TASK run on CsH2N (Cm) finished: computed energy band gap = 4.47 eV
DFT (LDA) run on ZrCuAl2 (P4/mmm) finished: lowest optical-branch frequency at the BZ center (negative for an imaginary mode) = 112.8 1/cm
DFT-PBEsol run on TiMoCN (P-6), at the lattice parameters of ZrMoCN finished: computed energy band gap = 0.00 eV
DFT-PBEsol run on In2Al2NP3 (Amm2), -1.5% biaxial strain in the (001) plane finished: strain energy Es = 3.043 meV/atom, direction-averaged in-plane stress σip (positive for tension) = -1.665 GPa
SCAN+rVV10 run on Au3O2 (R-3m) finished: density of states N(E) averaged over approximately EF ± 0.4 eV = 0.367 states/eV per atom
DFT-PBEsol run on InSnSb (P3m1) finished: mean atomic volume = 28.2 Å^3/atom
GAM run on Ta2Mo (P4/nmm) finished: mean atomic volume = 17.4 Å^3/atom
DD-RSH-CAM+SOC run on BePbN2 (I-42d) finished: computed direct gap Eg,dir = 1.202 eV
PET-MAD-S 1.6 (machine-learned potential) run on RaPdBr6 (R-3m) finished: elastic stiffness constant C44 = 14.10 GPa, Poisson's ratio (Hill) = 0.279, polycrystalline longitudinal sound velocity = 2.551 km s⁻¹, polycrystalline transverse sound velocity = 1.413 km s⁻¹, θD from the mean sound velocity = 147.4 K
PET-OMat-S (machine-learned potential) run on Ag2GeSSe2 (Cmc2_1) finished: lowest optical-branch frequency at the BZ center (negative for an imaginary mode) = 21.12 1/cm
hybrid DFT (HSE06) run on Cd6SeS5 (P-62m) finished: computed direct gap Eg,dir = 1.479 eV
DFT (r2SCAN) run on ordered In0.6Al0.4Sb (Cm) finished: mean atomic volume = 32.7 Å^3/atom
DFT-PBEsol run on ZnHfO3 (R3c) finished: hole eff. mass (directional harmonic avg.) = 2.508 mₑ, G_Hill = 76.69 GPa, Hill Young's modulus EH = 201.5 GPa, elastic stiffness constant C11 = 303.2 GPa, elastic stiffness constant C12 = 147.4 GPa, elastic stiffness constant C13 = 121.5 GPa
hybrid DFT (HSE06) run on MgAl4As4Se (R3m), at the lattice parameters of CdAl4As4Se finished: computed direct gap Eg,dir = 2.379 eV
DFT-PBEsol run on Mg4RhAu (P4/mmm) finished: lowest optical-branch frequency at the BZ center (negative for an imaginary mode) = 53.17 1/cm
DFT (r2SCAN) run on Zr2TiC3 (Immm) finished: mean atomic volume = 12.2 Å^3/atom
MVS run on BaSrZn2O2S2 (P3m1) finished: hole eff. mass (directional harmonic avg.) = 1.304 mₑ
SG4 run on CaZnSn (P6_3mc), pressure: 0.5 GPa finished: density of states N(E) averaged over approximately EF ± 0.2 eV = 0.129 states/eV per atom
DFT-PBEsol run on ordered Zr2Ge0.5Si0.5 (I422), under biaxial strain of -3% in the (100) plane finished: computed energy band gap = 0.00 eV
hybrid DFT (HSE06) run on Ga3BAs4 (P-4m2), at the lattice parameters of Ga3BP4 finished: computed energy band gap = 0.93 eV
DFT-PBEsol run on Mo3Ge2Si4 (C222) finished: G_Hill = 143.4 GPa, Hill Young's modulus EH = 349.4 GPa, Poisson's ratio (Hill) = 0.218, polycrystalline longitudinal sound velocity = 7.373 km s⁻¹, polycrystalline transverse sound velocity = 4.428 km s⁻¹, θD from the mean sound velocity = 608.6 K
hybrid DFT (HSE06) run on PtPd6Au (Fm-3m) finished: computed energy band gap = 0.00 eV
PBEsol on HSE06 bands + spin-orbit coupling run on NbRhGe (F-43m), ε_[110] = +1%, uniaxial finished: μp at room temperature (isotropic average) = 286.1 cm²/(V s), hole mobility along the stress direction at room temperature = 350.5 cm²/(V s), average μh normal to the stress axis at room temperature = 253.9 cm²/(V s)
SevenNet-0 (machine-learned potential) run on Ir2ZnAl (P4/mmm) finished: lowest optical-branch frequency at the BZ center (negative for an imaginary mode) = 77.59 1/cm
BEEF-vdW run on BaMg2Zn2 (C2/m) finished: density of states N(E) averaged over approximately EF ± 0.2 eV = 0.733 states/eV per atom
DD-r²SCANH+SOC run on NiS6F2 (C2/m) finished: computed direct gap Eg,dir = 3.307 eV
PET-OMat-S (machine-learned potential) run on TlKHgTe (F-43m) (remark: without LO-TO splitting) finished: highest phonon wavenumber at q = 0 (without LO–TO splitting) = 103 1/cm
DFT-PBEsol run on AuInTe2 (P1), -0.8% biaxial strain in the (001) plane (remark: without LO-TO splitting) finished: highest phonon wavenumber at q = 0 (without LO–TO splitting) = 182 1/cm
vdW-DF run on HgPtCl6 (C2/m) finished: bulk elastic modulus = 21 GPa
r²SCAN+rVV10 run on WZnAl2 (I-4m2), under biaxial strain of +1% in the (001) plane finished: mean atomic volume = 14.6 Å^3/atom
r²SCAN+D3(BJ) run on CaGaTaO5 (C2/c) finished: average ε∞ = 3.888, n_avg (long-wavelength limit, mean over directions) = 1.972
r²SCANh run on MgGaTlSe2Te2 (C2) finished: computed direct gap Eg,dir = 1.361 eV